Computed values

According to r2SCAN+rVV10, MoOF4 adsorbed on a full inhibitor layer of (dimethylamino)trimethylsilane (bound by SiMe3(NMe2) + H* → SiC3H9* + C2H7N; 2.7 per nm²), less one molecule per cell, on a-Al2O3 with an OH site density of 7.2 sites/nm² (1.11 nm² cell) (remark: one patch of a glass that a learned potential made; the slab has a lower form) has a minimum F(molecule)–H(surface) distance of 1.86 Å, a minimum Mo(molecule)–O(surface) distance of 2.27 Å, a height of the precursor Mo atom above the topmost heavy atom of the undisturbed layer of -1.4 Å and a sum of the Bader net atomic charges over the adsorbed molecule of -0.14 e.